Within HISS, substitutional N at the O site in low-density amorphous InGaZnO₄ (ρ = 5.24 g/cm³) (O site, originally CN = 3 with r(O–Ga) = 1.84, 1.84 Å and r(O–Zn) = 2.04 Å) (remark: a learned potential made the glass; not checked against measurements, and a related check on crystals missed; a single hole may be bound too weakly; one site in one model) is found to have a donor ionization energy (+/0) of 1.83 eV, an acceptor level (0/-) below Ec of 0.77 eV, a donor level (+/0) above Ev of 1.55 eV and an acceptor ionization energy (0/-) of 2.61 eV.
a-In-Ga-Zn-O (In:Ga:Zn = 1:1:2) containing an O_i defect (site forming a peroxide in charge state 0, one O bonded to Zn (2.01 Å) and In (2.17 Å), the other to Zn (1.97 Å) and In (2.29 Å)) was studied in HSE06 (relaxed in HSE06) (remark: a learned potential made the glass; not checked against measurements, and a related check on crystals missed; the RPA puts such levels lower in energy; one site in one model; includes a lasting rearrangement of the glass), where its transition level (0/2-) below Ec equals 0.95 eV.
Within HSE06 (relaxed in HSE06), amorphous Ga₂O₃ with one O atom replaced by N (site: O, original bonds: O–Ga 1.81 Å, O–Ga 1.89 Å, O–Ga 1.90 Å) (remark: a learned potential made the glass; not checked against measurements, and a related check on crystals missed; the RPA puts such levels lower in energy; one site in one model) is found to have a transition level (+/-) below Ec of 1.39 eV.